1. In3AlNP3 (space group R3m), V_Al^{0} (site 2 of 2), 48 atoms per supercell, pure elements as reference: BEEF-vdW (remark: doubtful: it includes the strain energy of another functional's geometry) formation energy E_f 2.79 eV
2. CaMg3Al8 (space group P3m1), V_Al^{0} (site 4 of 4), 36 atoms per supercell, pure elements as reference: PET-OMat-S (machine-learned potential) formation energy E_f 0.75 eV
3. K3NaZn2Sn2 (space group Pm), Zn_Na^{0}, 32 atoms per supercell, pure elements as reference: HSE06 (remark: doubtful) formation energy E_f 1.27 eV
4. CrAlF6 (space group P-31c), V_F^{0}, 48 atoms per supercell, pure elements as reference: r²SCAN formation energy E_f 5.36 eV
5. ordered Si0.5Sn0.5 (space group Pmm2), O_i^{0}, 24-site supercell, μ_Si at the Si-rich limit: N12 formation energy E_f -3.42 eV
6. Sc2Pt9Zn (space group P4/mmm), neutral Pt vacancy (site 4 of 4), 24-atom cell, from the pure elements: optB88-vdW (remark: doubtful: it includes the strain energy of another functional's geometry) formation energy E_f 1.31 eV
7. LaNiCu11 (space group P-1), Ni_Cu^{0} (next to 8 Cu and 2 Ni), 26 atoms per supercell, pure elements as reference: r²SCAN formation energy E_f -0.02 eV
8. BaTiNiAs2 (space group I-4m2), Ni_Ti^{0}, 25 atoms per supercell, pure elements as reference: MS1 (remark: doubtful: it includes the strain energy of another functional's geometry) formation energy E_f 1.85 eV